DFT results

- Mg7BiTe8 in P-4m2, far pair: PBEsol (remark: doubtful: the moment doesn't fit the electron count, so bands are partly filled on this k-mesh) computed widest band gap in the vicinity of the Fermi level 1.156 eV, computed electronic gap between occupied and empty levels 0.000 eV
- SiO2 in C2/m, Al substituting for Si (site 2 of 3), 1 in 12: PBEsol computed widest band gap in the vicinity of the Fermi level 5.482 eV, computed electronic gap between occupied and empty levels 0.000 eV; vs experimental value: undoped SiO2 (phase not stated): band gap 9.0 eV (300 K)
- Sr2CrTaO6 in I4/m, Rb substituting for Sr, 1 in 8: HSEsol (remark: not the ground state) computed widest band gap in the vicinity of the Fermi level 3.189 eV, computed electronic gap between occupied and empty levels 0.000 eV, total spin magnetic moment of the cell 11 Bohr magnetons, maximum local spin moment 2.399 Bohr magnetons
- HfV$_{2}$O$_{7}$ (hafnium vanadate) in Pa$\bar{3}$: PBEsol+U computed widest band gap in the vicinity of the Fermi level 2.924 eV, computed electronic gap between occupied and empty levels 2.924 eV
- SnSe (stannous selenide) in I4/m, Cu$_{Sn}$, site fraction 1/12: HSE06 computed widest band gap in the vicinity of the Fermi level 1.257 eV, computed electronic gap between occupied and empty levels 0.000 eV; vs experimental value: SnSe (Pnma): band gap 0.92 eV (single crystal, grown by chemical vapour transport)
- TiYSi$_{2}$O$_{7}$ in C2, H$_{O}$ (site 2 of 4), doped with 4.76% hydrogen: HSEsol computed widest band gap in the vicinity of the Fermi level 2.759 eV, computed electronic gap between occupied and empty levels 1.493 eV, total spin magnetic moment of the cell 4 Bohr magnetons, maximum local spin moment 1.293 Bohr magnetons
- In8PAs7 in Amm2, Ga substituting for In (site 3 of 5), 1 in 16: GW (G₀W₀@r²SCAN) computed widest band gap in the vicinity of the Fermi level 0.307 eV, computed electronic gap between occupied and empty levels 0.307 eV
- mullite-type Al$_{4}$Bi$_{2}$O$_{9}$, In$_{Al}$ (6-fold site), site fraction 1/8: HSE06 computed widest band gap in the vicinity of the Fermi level 4.325 eV, computed electronic gap between occupied and empty levels 4.325 eV
- CdS in P1, neutral Cd vacancy (site 6 of 6), 36-atom cell: PBEsol computed widest band gap in the vicinity of the Fermi level 0.920 eV, computed electronic gap between occupied and empty levels 0.000 eV; vs experimental value: undoped CdS (greenockite, P63mc): band gap 2.4 eV
- BaTi$_{5}$O$_{11}$ (barium pentatitanate) in P2$_{1}$/c, neutral v$_{O}$ (site 11 of 11), cell size N$_{atoms}$ = 68: HSE06 computed widest band gap in the vicinity of the Fermi level 2.904 eV, computed electronic gap between occupied and empty levels 1.360 eV
- SnPb$_{2}$Br$_{6}$ in R$\bar{3}$m, Ge$_{Sn}$, site fraction 1/4: LDA computed widest band gap in the vicinity of the Fermi level 2.002 eV, computed electronic gap between occupied and empty levels 2.002 eV
- RbCu2I3 in Pnma, Cs substituting for Rb, 1 in 8: vdW-DF2 computed widest band gap in the vicinity of the Fermi level 2.284 eV, computed electronic gap between occupied and empty levels 2.284 eV
- K2SnSe3 in P-1, neutral Sn interstitial, 36-atom cell: AM05 computed widest band gap in the vicinity of the Fermi level 1.303 eV, computed electronic gap between occupied and empty levels 1.303 eV
- BaLaNiBiO6 in Cm: HISS computed widest band gap in the vicinity of the Fermi level 0.495 eV, computed electronic gap between occupied and empty levels 0.495 eV
- AlAuS$_{2}$ in P4$_{2}$/m, neutral v$_{S}$, cell size N$_{atoms}$ = 32: PBEsol computed widest band gap in the vicinity of the Fermi level 2.740 eV, computed electronic gap between occupied and empty levels 2.740 eV
- RhTeBr, free-standing 2D crystal: HISS computed widest band gap in the vicinity of the Fermi level 1.774 eV, computed electronic gap between occupied and empty levels 1.774 eV